Computed values

According to ωB97M-V/C-PCM//B3LYP-D4, the H2C2O4-mediated scission of the Ta–O bond of the Ta2O5 cluster model TaO(OH)2-OTaO(OH)2 in water (3 additional explicit waters, etchant concentration 1 mol/L, via initial coordination of the entering group to the metal) (remark: this method missed its lab check; the change with temperature is unreliable; the metal has fewer neighbors than in many solids, so may react far more easily than its film; the metal may hold too few waters; ωB97M-V's barriers on metals are below measured ones; forms with a further bridge, which can be much lower, were left out) has a log10 of the Eyring rate constant per bond (s⁻¹) at 80 °C and 1 M etchant of 1.4. According to r2SCAN+rVV10 + harmonic transition-state theory on rescaled rev-vdW-DF2 geometries and vibrations, outward diffusion of F at the Si-terminated Mo3Si(110) surface (the most weakly bound atom of an adsorbed layer of 10.3 F atoms/nm² (7 per cell), with the others left on the surface, from its most stable site 2.15 to 4.3 Å deep to that up to 2.15 Å deep) (remark: not checked against measurements) has a log10 k (k in s⁻¹) at 200 °C of 10.1, a log10 k (k in s⁻¹) at 300 °C of 10.6 and a log10 k (k in s⁻¹) at 400 °C of 10.9. At the r2SCAN+rVV10//rev-vdW-DF2 level, CH2CHCH2 loss from Rh(CH2CHCH2)3* to give Rh(CH2CHCH2)2* and CH2CHCH2* on Rh(111) with a pre-existing adlayer of 1.9 CH2CHCH2 per nm² (surface cell area 1.57 nm²) (remark: the same calculation in rev-vdW-DF2 missed its lab check on clean surfaces' barriers; the barrier may be far too high, as the path may not begin at the reactant's lowest pose; any barrier to entering the layer is left out; DFT didn't follow the whole path; the slab's lower magnetic state isn't used) shows a TS energy vs. gas-phase reactant of -1.16 eV. According to RPBE//r2SCAN+rVV10, the etch step *GaBr + HBr(g) → *GaBr-Br + H (on 1 N), where Br is shared with Ga (HBr splitting its H-Br bond; once the site has reacted with 1 HBr) on bare GaN(10-10) (0.99 nm² cell) (remark: not checked against measurements) has a pre-reaction adsorption energy (negative = favorable) of -0.21 eV. At the ωB97M-V/SMD//B3LYP-D4 level, Si-O bond breaking by H2O, with assistance from H3PO4, in the water-solvated SiF3-OSiH3 cluster model of SiO2 (3 additional explicit water molecules, 1 M etchant, associative mechanism) (remark: this method missed its lab check) shows an electronic energy of the product complex relative to the isolated reactants of -32.5 kJ/mol. At the ωB97M-V/SMD//B3LYP-D4 level, the aqueous cleavage of the Si-O bond of Si(C(CH3)3)(OH)2-OSiH3 (a cluster model of a low-k film or a silane's monolayer) by water (helped by H3PO4) (3 additional explicit water molecules, 1 M etchant, associative mechanism) (remark: this method missed its lab check) shows a complexation free energy at 25 °C (reactant complex minus separated reactants) of 10.8 kJ/mol, a free energy ΔG of the reaction intermediate referenced to infinitely separated reactants (adduct, 25 °C) of 115.0 kJ/mol and a Gibbs free energy change from the separated reactants to the product complex at 25 °C of 35.7 kJ/mol. According to r2SCAN meta-GGA, an O atom (bonded to 3 In; 2.67 Å from the defect) at an O vacancy with one H 2.1 Å away (charge -1; as H on metal; the missing O was bonded to 3 In and 1 Zn; the metals nearest to the vacant site are In at 1.6 Å, In at 1.8 Å, Zn at 2.4 Å, In at 2.8 Å and In at 3.5 Å) in amorphous multicomponent oxide with In, Ga and Zn cations in a mole ratio of 10:1:1 (remark: not checked against measurements; a learned potential made the glass; it may ionize in a larger cell; metals trap two of the electrons, and in HSE06 such forms are almost never as stable as charge +1; without the cell's charged background, about 0.2 eV higher per unit of positive charge; with the core hole its sign may differ) has an O 1s BE shift (initial state only) vs. mean O BE of the defect-free film of 0.04 eV and an O 1s BE shift (initial state only, same atom, defective minus pristine) of 0.03 eV. According to HSE06 on r2SCAN+rVV10 geometries, h-BN-like Zn0.67Mg0.33O with 2.08% Si and 2.08% compensating vacancies on the cation sublattice, constrained to be planar (zero stress, one Zn30Mg16SiO48 special quasirandom structure (SQS)) (remark: not checked against measurements) has a valence band offset relative to the wurtzite phase (anion-aligned) of -0.05 eV and a LUMO level relative to the wurtzite phase's LUMO, aligned at the anions of 0.12 eV. At the G0W0@ωB97X-D3(BJ)//ωB97X-D3(BJ) level, gaseous Ru(NH2)(hfac)(CO)2 (name: amidodicarbonyl(hexafluoroacetylacetonato)ruthenium) (remark: not checked against measurements) shows a binding energy of occupied level 13, counted from the highest, with levels of like energy grouped of 16.0 eV, a binding energy of occupied level 14, counted from the highest, with levels of like energy grouped of 16.1 eV, a binding energy of occupied level 15, counted from the highest, with levels of like energy grouped of 16.7 eV, a binding energy of occupied level 16, counted from the highest, with levels of like energy grouped of 16.8 eV, a binding energy of occupied level 17, counted from the highest, with levels of like energy grouped of 16.8 eV and a binding energy of occupied level 18, counted from the highest, with levels of like energy grouped of 17.0 eV. At the DD-r2SCAN level, the Nb-F pair (Nb_Hf–F_O) in m-HfO2 (ground-state configuration in each charge state) (remark: not checked against measurements) shows a relaxation volume of the defect with charge +1, electron chemical potential at the VBM of -1.7 Å3 and a relaxation volume at charge +1, Fermi level at the bottom of the conduction band of -0.5 Å3. According to r2SCAN on HSE06 geometries, a Ta interstitial defect (Ta_i) in α-Al2O3 (space group R-3c) (charge -1, spin 1, about C1 symmetry, nucleus: Al with 3 O at 1.78 to 1.90 Å, 2.61 Å from the atom with the most spin) (remark: this charge is never the stable one; the ground state is unsure; the isotropic part lacks core polarization) has an isotropic ²⁷Al HFCC of 50.6 MHz and a ²⁷Al anisotropic hyperfine constant b (A∥ = a + 2b) of 6.89 MHz. According to HSE06 on r2SCAN geometries, an O atom (bonded to 2 In and 1 Zn; 2.91 Å from the defect) at an O vacancy holding two H (charge 0; as two H on metals; the missing O was bonded to 2 In, 1 Ga and 1 Zn; nearest metals Zn at 2.1 Å, Ga at 2.1 Å, In at 2.2 Å, In at 2.3 Å and In at 3.4 Å) in amorphous multicomponent oxide with In, Ga and Zn cations in a mole ratio of 5:1:3 (remark: such values missed their lab check; a learned potential made the glass) has an electric quadrupole coupling constant C_Q of the O-17 nucleus of 5.19 MHz. According to DD-PBE0 on HSE06 geometries, Ag on Zn's site next to N on O's site in wurtzite ZnO (space group P63mc) (charge +3, spin 1/2, about Cs symmetry, nucleus: N with 1 O at 1.23 Å and 1 Ag at 2.04 Å, part of the defect and with the most spin) has an isotropic part of the nitrogen-14 hyperfine tensor of 17.6 MHz, a ¹⁴N anisotropic hyperfine constant b (A∥ = a + 2b) of 36.1 MHz, a quadrupolar coupling constant CQ for nitrogen-14 of 4.05 MHz and a Voronoi spin population of the atom of 0.800 electrons. According to HSE06 hybrid DFT, P on Si's site next to Y on Hf's site in HfSiO4 (space group I41/amd) (charge +1, spin 1/2, about Cs symmetry, nucleus: Si with 4 O at 1.59 to 1.69 Å, 1.69 Å from the atom with the most spin) (remark: the isotropic part lacks core polarization) has a smallest-magnitude principal value of the ²⁹Si hyperfine tensor of 25.5 MHz, a middle principal silicon-29 HFC value by magnitude of 27.4 MHz and a largest-magnitude principal value of the ²⁹Si hyperfine tensor of 29.6 MHz. According to r2SCAN+rVV10 on rescaled r2SCAN geometries, interstitial He diffusion in WN (space group Pm-3m) (remark: not checked against measurements; a lower path may have been missed) has an Em (3D diffusion, without ZPE) of 5.36 eV and an energy barrier to diffusion in 3D with zero-point vibrational energy from r2SCAN of 5.32 eV. According to r2SCAN ΔSCF, an O atom (of a hydroxyl; neighbours Ga at 1.94 Å (which has 5 O), Ga at 2.03 Å (6 O), Zn at 2.10 Å (4 O); H at 0.973 Å; 0.97 Å from the defect) at interstitial H (charge +1; as a hydroxyl; nearest metals Ga at 2.5 Å, Zn at 2.6 Å, Zn at 2.7 Å, Ga at 2.8 Å and Zn at 3.0 Å) in amorphous Ga-Zn-O with Ga:Zn = 1:2 (remark: a learned potential made the glass; includes a lasting rearrangement of the glass; without the cell's charged background, about 0.2 eV higher per unit of positive charge) has an O 1s core-level binding energy shift relative to the O average in the defect-free film of 1.73 eV.